Computed values

a-InGaZnO (In:Ga:Zn = 1:3:6), In atom (neighbours O at 2.08, 2.14, 2.16, 2.18 and 2.19 Å; nearest metal Zn at 2.93 Å; 3.89 Å from the defect) at an O vacancy holding one H (charge 0; as H on metal; the missing O was bonded to 1 In and 2 Zn; nearest metals Zn at 1.8 Å, In at 2.2 Å, Zn at 2.5 Å, Zn at 2.8 Å and Zn at 3.0 Å)
functional: HSE06 on r2SCAN geometries
remark: a learned potential made the glass; it may ionize in a larger cell; this form is never the stable one in HSE06
net s spin on the atom (in its PAW sphere): 0.006 electrons
net p spin on the atom (in its PAW sphere): 0.003 electrons
net d spin on the atom (in its PAW sphere): 0.003 electrons

a-InGaZnO4 cooled at a rate of 270 × 10¹² K/s, O atom (neighbours Ga at 1.89 Å (which has 4 O), Zn at 1.95 Å (3 O), Zn at 2.08 Å (4 O), In at 2.20 Å (6 O); 2.5 Å from the defect) at interstitial H (charge 0; as H on metal; nearest metals Zn at 1.7 Å, Zn at 1.9 Å, In at 2.7 Å, Ga at 2.9 Å and Ga at 3.1 Å)
functional: r²SCAN
remark: a learned potential made the glass; the structure isn't a minimum in HSE06; this form is never the stable one in HSE06
net s spin on the atom (in its PAW sphere): 0.001 electrons
net p spin on the atom (in its PAW sphere): 0.051 electrons

non-crystalline In-Ga oxide of metal composition In:Ga = 1:5, In atom (neighbours O at 2.09, 2.12, 2.17, 2.22, 2.24 and 2.32 Å; nearest metal Ga at 3.21 Å; 3.74 Å from the defect) at an O vacancy holding one H (charge 0; as H on metal; the missing O was bonded to 1 In and 2 Ga; nearest metals In at 1.9 Å, Ga at 2.0 Å, Ga at 2.3 Å, Ga at 3.2 Å and Ga at 3.6 Å)
functional: r²SCAN
remark: a learned potential made the glass; this form is never the stable one in HSE06
net s spin on the atom (in its PAW sphere): -0.001 electrons
net p spin on the atom (in its PAW sphere): -0.001 electrons
net d spin on the atom (in its PAW sphere): 0.000 electrons

amorphous In-Ga-Zn oxide (In:Ga:Zn = 2:1:1), In atom (neighbours O at 2.11, 2.15, 2.16, 2.24, 2.34 and 2.53 Å; nearest metal Ga at 3.14 Å; 2.52 Å from the defect) at interstitial H (charge 0; as H on metal; nearest metals Zn at 1.7 Å, In at 2.5 Å, Ga at 2.6 Å, In at 2.7 Å and In at 2.7 Å)
functional: HSE06 on r2SCAN geometries
remark: a learned potential made the glass; this form is never the stable one in HSE06
net s spin on the atom (in its PAW sphere): -0.004 electrons
net p spin on the atom (in its PAW sphere): -0.002 electrons
net d spin on the atom (in its PAW sphere): 0.003 electrons